Simulation summary

compound & space group & system & functional & remark & result \\
\hline
monoclinic tantalum niobium oxide TaNbO5 & P2/m & neutral O vacancy (site 2 of 6), 28-atom cell & PBEsol & doubtful: the moment doesn't fit the electron count, so bands are partly filled on this k-mesh & net spin moment of the cell 1.425 μB; largest spin moment on one atom 0.384 μB \\
(100)-oriented tetragonal ordered Mg0.75Zn0.25O surface & I4/mmm & 10.7 Å film & PBE & - & surface energy 0.81 J/m2 \\
(010)-oriented orthorhombic hafnium oxide Hf3O8 surface & Cmmm & 16.8 Å film & PBEsol & - & density of states within about 0.2 eV of the Fermi level 1.287 states/eV per atom \\
trigonal ordered WS1.5Se0.5 & P3m1 & neutral Se on the S site (site 2 of 3), 24-atom cell, from the pure elements & PET-MAD-S 1.6+D3(BJ) (machine-learned potential) & - & formation energy 0.57 eV \\
(11-20)-oriented trigonal aluminum gallium arsenide Al2GaAs3 surface & P3m1 & 6.0 Å film & PBEsol & - & mean distance to the nearest neighbour 2.451 Å; distance between the film's outermost nuclei 4.511 Å; shortest distance between two atoms 2.434 Å \\
(0001)-oriented α-quartz GeO2 surface & - & 7.6 Å film & TPSS & - & ionization energy 8.24 eV \\
trigonal VNbCN & P3m1 & - & PBEsol & - & elastic constant C13 133.7 GPa; elastic constant C33 804.0 GPa; elastic constant C44 146.7 GPa \\
TaVO5 & P21/m & (010) surface, 3.7 Å film & PBEsol & - & ionization energy 6.89 eV \\
trigonal VMoSTe3 & P3m1 & neutral Te vacancy (site 1 of 3), 24-atom cell, from the pure elements & r²SCAN+rVV10 & doubtful: it includes the strain energy of another functional's geometry & formation energy 1.63 eV \\
GeSb2SeTe3 & R3m & - & LDA & doubtful: the gap is so narrow that the bands may be inverted & mean electron effective mass 0.13 m_e \\
WSiC2 & R3m & (11-20) surface, 4.6 Å film & WC & - & work function 4.54 eV \\
cubic indium nitride InN & F-43m & substitutional Ge on the N site, 1 in 16 & vdW-DF-C09 & - & calculated gap between filled and empty levels 0.000 eV \\
cubic ordered Al0.25In0.75P & P-43m & neutral In on the P site, 32-atom cell, from the pure elements & PBE & - & formation energy 3.05 eV \\
monoclinic yttrium scandium aluminum nitride YSc2AlN4 & P2/m & substitutional Zr on the Y site, 1 in 4 & r²SCAN+rVV10 & doubtful: it includes the strain energy of another functional's geometry & substitution energy -0.88 eV \\
Ba2CuO3 & Immm & (010) surface, 8.2 Å film & PBE+D3(BJ) & - & electron affinity 2.40 eV \\
hexagonal MoSeTe & P63mc & - & MACE-MPA-0+D3(BJ) (machine-learned potential) & without LO-TO splitting & highest zone-center phonon frequency 305 cm-1 \\